{"formula": "gaseous SiCl3(NiPr2)", "case": "name: trichloro(diisopropylamino)silane", "xc": "ωB97M-V//ωB97X-D3(BJ)", "weight of N-centered 2p orbitals in the vertical-ionization hole orbital [%]": 67, "weight of C-centered 2p orbitals in the vertical-ionization hole orbital [%]": 16, "weight of Cl-centered 3p orbitals in the vertical-ionization hole orbital [%]": 7, "√⟨r²⟩ of the orbital emptied upon vertical ionization [Å]": 1.8}
{"formula": "gaseous SnH3(NiPr2)", "case": "name: (diisopropylamido)trihydridotin", "xc": "ωB97M-V//ωB97X-D3(BJ)", "weight of N-centered 2p orbitals in the vertical-ionization hole orbital [%]": 73, "weight of C-centered 2p orbitals in the vertical-ionization hole orbital [%]": 12, "weight of H-centered 1s orbitals in the vertical-ionization hole orbital [%]": 9, "√⟨r²⟩ of the orbital emptied upon vertical ionization [Å]": 1.6}
{"formula": "gaseous TaF5(NMe3)", "case": "name: pentafluoro(trimethylamine)tantalum", "xc": "ωB97M-V//ωB97X-D3(BJ)", "weight of N-centered 2p orbitals in the vertical-ionization hole orbital [%]": 52, "weight of H-centered 1s orbitals in the vertical-ionization hole orbital [%]": 20, "weight of C-centered 2p orbitals in the vertical-ionization hole orbital [%]": 12, "weight of F-centered 2p orbitals in the vertical-ionization hole orbital [%]": 6, "√⟨r²⟩ of the orbital emptied upon vertical ionization [Å]": 1.8}
{"formula": "gaseous Al(NEt2)3", "case": "name: tris(diethylamido)aluminium", "xc": "ωB97M-V//ωB97X-D3(BJ)", "weight of N-centered 2p orbitals in the vertical-ionization hole orbital [%]": 75, "weight of H-centered 1s orbitals in the vertical-ionization hole orbital [%]": 12, "weight of C-centered 2p orbitals in the vertical-ionization hole orbital [%]": 8, "√⟨r²⟩ of the orbital emptied upon vertical ionization [Å]": 1.9}
{"formula": "gaseous Si(NCO)4", "case": "name: tetrakis(isocyanato)silane", "xc": "ωB97M-V//ωB97X-D3(BJ)", "weight of N-centered 2p orbitals in the vertical-ionization hole orbital [%]": 62, "weight of O-centered 2p orbitals in the vertical-ionization hole orbital [%]": 33, "√⟨r²⟩ of the orbital emptied upon vertical ionization [Å]": 2.8}
{"formula": "gaseous SnH3(NMe2)", "case": "name: (dimethylamido)trihydridotin", "xc": "ωB97M-V//ωB97X-D3(BJ)", "weight of N-centered 2p orbitals in the vertical-ionization hole orbital [%]": 71, "weight of H-centered 1s orbitals in the vertical-ionization hole orbital [%]": 22, "√⟨r²⟩ of the orbital emptied upon vertical ionization [Å]": 1.6}
{"formula": "gaseous BMe2(NEtMe)", "case": "name: (ethylmethylamino)dimethylborane", "xc": "ωB97M-V//ωB97X-D3(BJ)", "weight of N-centered 2p orbitals in the vertical-ionization hole orbital [%]": 62, "weight of H-centered 1s orbitals in the vertical-ionization hole orbital [%]": 15, "weight of C-centered 2p orbitals in the vertical-ionization hole orbital [%]": 11, "weight of B-centered 2p orbitals in the vertical-ionization hole orbital [%]": 10, "√⟨r²⟩ of the orbital emptied upon vertical ionization [Å]": 1.6}
{"formula": "gaseous NH2", "case": "name: amino radical", "xc": "ωB97M-V//ωB97X-D3(BJ)", "weight of N-centered 2p orbitals in the vertical-ionization hole orbital [%]": 79, "weight of N-centered 2s orbitals in the vertical-ionization hole orbital [%]": 16, "weight of H-centered 1s orbitals in the vertical-ionization hole orbital [%]": 4, "√⟨r²⟩ of the orbital emptied upon vertical ionization [Å]": 1.0}
{"formula": "gaseous ZnH(NH2)", "case": "name: amidohydridozinc", "xc": "ωB97M-V//ωB97X-D3(BJ)", "weight of N-centered 2p orbitals in the vertical-ionization hole orbital [%]": 94, "√⟨r²⟩ of the orbital emptied upon vertical ionization [Å]": 1.2}
{"formula": "gaseous SH(NEt2)", "case": "name: (diethylamido)hydridosulfur", "xc": "ωB97M-V//ωB97X-D3(BJ)", "weight of N-centered 2p orbitals in the vertical-ionization hole orbital [%]": 66, "weight of H-centered 1s orbitals in the vertical-ionization hole orbital [%]": 21, "weight of C-centered 2p orbitals in the vertical-ionization hole orbital [%]": 6, "√⟨r²⟩ of the orbital emptied upon vertical ionization [Å]": 1.6}
{"formula": "gaseous SiMe3(Me-amd)", "case": "name: (N,N'-dimethylacetamidinato)trimethylsilane", "xc": "ωB97M-V//ωB97X-D3(BJ)", "weight of N-centered 2p orbitals in the vertical-ionization hole orbital [%]": 80, "weight of H-centered 1s orbitals in the vertical-ionization hole orbital [%]": 10, "weight of C-centered 2p orbitals in the vertical-ionization hole orbital [%]": 8, "√⟨r²⟩ of the orbital emptied upon vertical ionization [Å]": 1.9}